formula; method; remark; log10 of the forward rate constant in s⁻¹ (200 °C); log10 of the forward rate constant in s⁻¹ (300 °C); log10 of the forward rate constant in s⁻¹ (400 °C); log10 of the backward rate constant in s⁻¹ (300 °C, per site at unit coverages)
surface reaction CCHCHCHCO_ads → CCHCHCHC_ads + O_ads on single-crystal Rh(100); harmonic transition-state theory on rev-vdW-DF2; this method missed its lab check on barriers; 3.2; 5.0; 6.2; 2.9
decomposition of adsorbed Ir(CO)3 to adsorbed Ir(CO)2 and adsorbed CO on the Ir(100) surface; harmonic transition-state theory on optB88-vdW//rev-vdW-DF2; the same calculation in rev-vdW-DF2 missed its lab check on barriers; 12.4; 12.6; 12.7; 8.9